Hf2Si5C7 (space group R3m)
functional: r2SCAN
harmonic mean of the directional hole effective masses: 0.805 m_e

Rb3KZn2Pb2 (space group Pm)
functional: GLLB-SC
harmonic mean of the directional hole effective masses: 1.299 m_e

C6H6N2O4S (space group Cc), at 1.5 GPa
functional: GLLB-SC
remark: doubtful
harmonic mean of the directional hole effective masses: 2.749 m_e

As4 Ca2 In2 Sr1 (space group P1), P1 site ordering
functional: r2SCAN
remark: doubtful
harmonic mean of the directional hole effective masses: 0.280 m_e

Pd1 S6 Zr2 (space group P-1)
functional: r2SCAN+D3(BJ)
harmonic mean of the directional hole effective masses: 0.735 m_e

In2Al4As5Sb (space group P3m1)
functional: r2SCAN
harmonic mean of the directional hole effective masses: 0.238 m_e

Pb3 Po4 Sr1 (space group Pm-3m)
functional: TASK
remark: doubtful
harmonic mean of the directional hole effective masses: 0.164 m_e

As1 O6 Pb1 Sb1 (space group P312)
functional: LDA
harmonic mean of the directional hole effective masses: 0.626 m_e